Computed values

formula; case; functional; remark; result
(111)-oriented germanium in which every top surface atom carries one H atom; etch step (*Ge)3GeH + HBr(g) → (*Ge)2GeHBr + *GeH (HBr breaking the Ge-Ge back bond), 1.25 nm² cell; transition-state theory on RPBE//r2SCAN+rVV10; r2SCAN+rVV10 missed its lab check on barriers; "log base 10 of the number of barrier crossings per second per open site from the gas at 25 °C and 1 Torr -27.8; log base 10 of the number of barrier crossings per second per open site from the gas at 250 °C and 1 Torr -14.5; log base 10 of the number of barrier crossings per second per open site from the gas at 600 °C and 1 Torr -7.3"
the aqueous cleavage of the Ge-O bond of GeCl3-OGeH3 (a cluster model of GeO2) by water; 3 further explicit waters, in pure water, associative path; r2SCAN-D4/SMD//B3LYP-D4; "this method missed its lab check; the change with temperature is unreliable; the vibrations don't confirm a saddle"; "log10 k (Eyring, per bond, k in s⁻¹, 80 °C, pure water) 6.0; log10 k (Eyring, per bond, k in s⁻¹, 160 °C, pure water) 5.6"
aqueous cleavage of the Ge-O bond of GeH2(GeH3)-OH (a cluster model of germanium) by H2O2 (keeping its O-O bond); 3 further explicit waters, etchant at 1 mol/L, associative path; r2SCAN-D4/SMD//B3LYP-D4; this method missed its lab check; "complexation free energy at 25 °C (reactant complex minus separated reactants) 13.9 kJ mol⁻¹; G(adduct intermediate) − G(separated reactants) at 25 °C 78.5 kJ mol⁻¹; G_rel of the product complex (25 °C, reference: infinitely separated reactants) 13.5 kJ mol⁻¹"
reaction of HF with B(OH)2–OB(OH)2 (model compound for B2O3) that cleaves the B–O linkage in aqueous solution; 3 further explicit waters, etchant at 1 mol/L, associative path; LC-ωPBE-D3(BJ)/SMD//B3LYP-D4; "this method missed its lab check; the change with temperature is unreliable"; common logarithm of the transition-state theory (TST) rate per bond per second in 1 molar etchant at 80 °C 3.6
an antiparallel bilayer of HfS2 in AbC AcB stacking; sites lettered from the bottom, anions in capitals, doped by two symmetric gates, carriers at 300 K, atoms held fixed, steps are vacuum above minus below, each extrapolated to the plane midway between the outermost atoms; r2SCAN+rVV10; this method missed its lab check; potential step at an n-type carrier density of 3×10¹³ cm⁻² 5.2 mV
diamond cubic Si; (N_i–C_Si) defect complex, charge 0, spin 1/2, about C1 symmetry, nucleus: Si with 4 Si at 2.35 to 2.37 Å, 5.09 Å from the atom with the most spin; HSE06; -; "Voronoi spin population of the atom 0.019 electrons; site-projected net spin of s character (PAW sphere) 0.004 electrons; l = 1 component of the spin population in the atom's PAW sphere 0.006 electrons"
bare cobalt(0001); "tetrakis(dimethylamido)hafnium adsorbed on a full inhibitor layer of acetylacetone (enol) (bound by Hacac → C5H7O2* + ½ H2; 2.7 per nm²), 1.47 nm² cell"; r2SCAN+rVV10; not checked against measurements; molecular ΔE_ads (negative for binding) -0.75 eV
gas-phase dissociative ionization e⁻ + RhCp(C2Me2)(CO) → Rh(C2Me2)(CO) + Cp⁺ + 2 e⁻; C2Me2: 2-butyne; r2SCAN-D4//ωB97X-D3(BJ); not checked against measurements; thermochemical threshold at 0 K 11.51 eV
short-circuited SrVO3(001)/wurtzite AlN(0001)/SrVO3(001) capacitor with VO2-terminated electrodes; 8 cation planes thick, cubic perovskite SrVO3 strained to fit the film, abrupt single-domain model; r2SCAN+rVV10; "not checked against measurements; an electrode reconstructed; sensitive to spin"; E_z in the film (+z along the out-of-plane polarization) -9.4 MV/cm
carbon dangling bond (three silicon neighbors) with added chlorine near the interface between SiO2 and the polar faces of 4H-SiC; 1.0 Å into the 4H-SiC from interface 2, the C face, (000-1), of 4H-SiC against SiO2; HSE06; one site in one model; "total spin magnetic moment (q = 0) 0.00 μ_B; distance from the Cl atom to its nearest bonded neighbor, C, in the 0 charge state 1.773 Å; intrinsic atomic orbital (IAO) partial charge of Cl in charge state 0 0.03 e"
polar orthorhombic HfO2 (space group Pca2_1) with 3.12% of the cations replaced by In and 3.12% by Ta; stress-free, one quasi-random Hf30InTaO64 cell; PBEsol; -; "tr(ε^S)/3 (static, relative) 22.5; ε_11^S (static, a = long axis) 20.2; ε_22^S (static) 25.0; κ along the polar axis c (static, fixed strain) 22.5"
the reaction 12/7 Ni2Si(s) + NiCp2(g) → 1/7 Ni31Si12(s) + 15/2 C(s) + 5/2 CH4(g); -; optB88-vdW//rev-vdW-DF2; this method missed its lab check, putting depositions too far uphill; "electronic contribution to the reaction energy -5.83 eV; free energy change of the reaction at 200 °C, 1 bar of each gas -6.50 eV; free energy change of the reaction at 300 °C, 1 bar of each gas -6.63 eV; free energy change of the reaction at 400 °C, 1 bar of each gas -6.75 eV"
SiHBr2 adsorbed on the Mo(110) surface; -; optB88-vdW//rev-vdW-DF2; "the same calculation in rev-vdW-DF2 missed its lab check; some starts fell apart, so it may be short-lived"; formation energy referenced to gas-phase HBr, SiH4 and H2 -3.51 eV
second transition state in the aqueous oxidation of the Ge-Sn bond of Ge(OH)3-SnH3 (a cluster model of GeSn) by peracetic acid; "3 further explicit waters, etchant at 1 mol/L, multistep oxidation; at this point: Ge-O forms, O-O breaks and H transfer"; ωB97M-V/SMD//B3LYP-D4; -; "Wiberg bond order between the central Ge and the leaving Sn 0.17; IAO partial charge of the central Ge 0.97 e; intrinsic atomic orbital (IAO) charge of the departing tin 0.99 e; Ge-O WBO (bond being formed) 0.26"
isolated Pt atom on a suspended pristine 1T-HfSe2 monolayer; -; r2SCAN+rVV10; not checked against measurements; cross-layer diffusion barrier starting at the landing site 1.37 eV
amorphous SiOCN with 11% H (modelled as Si40O40N18C10H14); reaction Si-C + HF → Si-F + H-C of one molecule with one Si-C bond, at one 1.84 Å bond picked as typical, with the attacked Si bonded to 1 O and 3 C, and the leaving C to 2 H and 2 Si at angles of 105°, 109° and 114° to the bond; PBE0-D3(BJ) on r2SCAN+rVV10 geometries; "the same calculation in r2SCAN+rVV10 missed its lab check on reaction energies; the glass is a bond-switching model"; overall reaction energy from the free gas molecule and guest-free glass to the product (negative if downhill) -0.56 eV